{"formula": "EtSH adsorbed on fluorinated α-Al2O3(1-102), with 8.2 terminal F and 8.2 bridging F per nm²", "case": "molecular adsorption, coverage 0.82 nm⁻²", "xc": "RPBE-D3//r2SCAN+rVV10", "remark": "not checked against measurements; the surface is metastable, as it has a lower form; a bond of the surface opens", "E_ads (negative for stable adsorption) [eV]": -0.63}
{"formula": "amorphous In-Ga-Zn oxide (In:Ga:Zn = 2:3:1)", "case": "O atom (bonded to 3 In and 1 Ga; 3.60 Å from the defect) at interstitial H (charge +1; as a hydroxyl; nearest metals Ga at 2.5 Å, In at 2.7 Å, In at 2.9 Å, Zn at 3.1 Å and Ga at 3.1 Å)", "xc": "r²SCAN", "remark": "not checked against measurements; a learned potential made the glass; without the cell's charged background, about 0.2 eV higher per unit of positive charge; with the core hole its sign may differ", "O 1s XPS binding energy shift (initial-state approximation) referenced to the mean of all O sites in the defect-free film [eV]": 0.42, "O 1s binding energy shift in the initial-state approximation, relative to the same atom without the defect [eV]": -0.05}